Calculated properties

* LaIr₂GeSi (I4mm, #107), neutral Ge vacancy (VGe), supercell of 25 atoms: GGA-PBEsol average DOS within approximately ±0.4 eV of the Fermi level 0.447 states/eV per atom
* CuCd₂InS₄ (I4̄2m, #121), (100) face, film 8.5 angstroms in thickness: PBEsol+D3 calculated energy band gap 0.85 eV
* BaZn2Al2Ga3 (Cm): r2SCAN+SOC (remark: doubtful: it includes the strain energy of another functional's geometry) mixing enthalpy with respect to Immm BaZn₂Al₅ and Immm BaZn₂Ga₅ -4.814 meV/atom
* MoVS₃Se, I-on-S substitution (I_S) (site 2 of 3) in a sheet, 5.56% I doping: GGA-PBEsol (remark: doubtful) WF 5.85 eV
* Ta₂Cr₂O₁₁ (R3̄m, #166): LDA+U electron band mass 0.87 m0
* CsSnBi (P6₃mc, #186), (112̄0) face, film 9.2 angstroms in thickness: optB86b-vdW (remark: doubtful: it includes the strain energy of another functional's geometry) surface formation energy 0.43 J/m²
* La2Sc2Bi2P (I4/mmm): HISS average DOS within approximately ±0.4 eV of the Fermi level 0.644 states/eV per atom
* ZrCl2I2 (P2/c): HSEsol calculated widest gap in the density of states around E_F 2.987 eV, calculated energy separation between the highest filled and lowest empty states 2.987 eV
* TiPtO₄ (I4₁md, #109), (100) face, film 9.7 angstroms in thickness: r²SCAN surface formation energy 1.37 J/m²
* nickel diselenide (P3̄m1, #164), 2D sheet, 3-layer-thick film: HISS (remark: doubtful: this k-mesh is coarse for a metal) WF 5.22 eV
* BaSbAsP (Cm): GGA-PBEsol mixing enthalpy with respect to C2/m BaAs₂P and C2/m BaSb₂P 13.52 meV/atom
* ScAgZn2 (Fm-3m): r²SCAN average volume per atom 16.4 A^3/atom
* Ti₄GaGe₇ (C2, #5), neutral Ti vacancy (VTi) (next to 10 Ge), supercell of 48 atoms: GAM average DOS within approximately ±0.4 eV of the Fermi level 0.340 states/eV per atom
* Ca₃AgGa₃Sn₂ (P6̄2m, #189), (101̄0) face, film 12.5 angstroms in thickness: r²SCAN surface formation energy 0.79 J/m²
* La₅SnGe₂ (Fmmm, #69), neutral Sn vacancy (VSn), 32-atom simulation cell, with respect to the elemental phases: SOGGA (remark: doubtful: it includes the strain energy of another functional's geometry) ΔE_f 3.37 eV
* MgPdAuZn (F4̄3m, #216), (110) face, film 11.1 angstroms in thickness: r²SCAN surface formation energy 1.06 J/m²